crystal	symmetry	functional	remark	result
Tl3SmAc2Se6	#12	r2SCAN+rVV10 shifted to the HSE06 gap	4f levels left out	calculated onset–gap separation (E_onset − E_gap) 0.68 eV; photon energy at which the direct absorption coefficient reaches 10 μm⁻¹ 3.50 eV; coefficient of direct absorption for 589 nm light 0.00 per μm; maximum theoretical PV efficiency for a 0.5-micrometer-thick absorber (direct absorption only) 7.3 %
triiron tetraoxide	#74	r2SCAN+U shifted to the HSE06 gap	-	calculated onset–gap separation (E_onset − E_gap) 0.63 eV; photon energy at which the direct absorption coefficient reaches 10 μm⁻¹ 1.60 eV; coefficient of direct absorption for 589 nm light 1.1 per μm; maximum theoretical PV efficiency for a 0.5-micrometer-thick absorber (direct absorption only) 16.9 %
Ba2InGaSe5	#36	r2SCAN+rVV10 shifted to the HSE06 gap	-	calculated onset–gap separation (E_onset − E_gap) 0.21 eV; photon energy at which the direct absorption coefficient reaches 10 μm⁻¹ 3.03 eV; coefficient of direct absorption for 589 nm light 0.32 per μm; maximum theoretical PV efficiency for a 0.5-micrometer-thick absorber (direct absorption only) 17.5 %
tricadmium tellurate	#148	r2SCAN shifted to the HSE06 gap	-	calculated onset–gap separation (E_onset − E_gap) 0.91 eV; photon energy at which the direct absorption coefficient reaches 10 μm⁻¹ 4.07 eV; coefficient of direct absorption for 589 nm light 0.00 per μm; maximum theoretical PV efficiency for a 0.5-micrometer-thick absorber (direct absorption only) 3.7 %
1T-SnSeS	-	r2SCAN+rVV10 shifted to the HSE06 gap	-	calculated onset–gap separation (E_onset − E_gap) 0.58 eV; photon energy at which the direct absorption coefficient reaches 10 μm⁻¹ 2.49 eV; coefficient of direct absorption for 589 nm light 0.00 per μm; maximum theoretical PV efficiency for a 0.5-micrometer-thick absorber (direct absorption only) 12.5 %
Sr2AgMoO6	#14	r2SCAN shifted to the HSE06 gap	-	calculated onset–gap separation (E_onset − E_gap) 0.16 eV; photon energy at which the direct absorption coefficient reaches 10 μm⁻¹ 1.59 eV; coefficient of direct absorption for 589 nm light 38 per μm; maximum theoretical PV efficiency for a 0.5-micrometer-thick absorber (direct absorption only) 27.7 %
ZrCuSiAs-type LaMnAsO	#129	r2SCAN shifted to the HSE06 gap	-	calculated onset–gap separation (E_onset − E_gap) 0.03 eV; photon energy at which the direct absorption coefficient reaches 10 μm⁻¹ 2.53 eV; coefficient of direct absorption for 589 nm light 6.1 per μm; maximum theoretical PV efficiency for a 0.5-micrometer-thick absorber (direct absorption only) 27.1 %
LaThTaN4	#107	r2SCAN shifted to the HSE06 gap	-	calculated onset–gap separation (E_onset − E_gap) 0.18 eV; photon energy at which the direct absorption coefficient reaches 10 μm⁻¹ 2.65 eV; coefficient of direct absorption for 589 nm light 6.9 per μm; maximum theoretical PV efficiency for a 0.5-micrometer-thick absorber (direct absorption only) 26.5 %
BiMgCoO5	#14	r2SCAN+U shifted to the HSE06 gap	-	calculated onset–gap separation (E_onset − E_gap) 0.37 eV; photon energy at which the direct absorption coefficient reaches 10 μm⁻¹ 2.89 eV; coefficient of direct absorption for 589 nm light 0.00 per μm; maximum theoretical PV efficiency for a 0.5-micrometer-thick absorber (direct absorption only) 10.6 %
C20H8CoN6S8	#2	r2SCAN+rVV10 shifted to the HSE06 gap	-	calculated onset–gap separation (E_onset − E_gap) 0.05 eV; photon energy at which the direct absorption coefficient reaches 10 μm⁻¹ 1.26 eV; coefficient of direct absorption for 589 nm light 2.0 per μm
Zn2MnSe3	Cc	r2SCAN shifted to the HSE06 gap	-	calculated onset–gap separation (E_onset − E_gap) 0.04 eV; photon energy at which the direct absorption coefficient reaches 10 μm⁻¹ 3.52 eV; coefficient of direct absorption for 589 nm light 0.00 per μm; maximum theoretical PV efficiency for a 0.5-micrometer-thick absorber (direct absorption only) 8.2 %
TlNi2SbO6	#146	r2SCAN+U shifted to the HSE06 gap	-	calculated onset–gap separation (E_onset − E_gap) 0.43 eV; photon energy at which the direct absorption coefficient reaches 10 μm⁻¹ 3.47 eV; coefficient of direct absorption for 589 nm light 0.31 per μm; maximum theoretical PV efficiency for a 0.5-micrometer-thick absorber (direct absorption only) 13.6 %